Y6Ag4AlGa in C2/m, +2.4% biaxial strain in the (010) plane, other dimensions held
functional: PET-MAD-S 1.6 (machine-learned potential)
strain-induced change in total energy: 12.31 meV atom⁻¹
⟨σ∥⟩ (tension positive): 3.315 GPa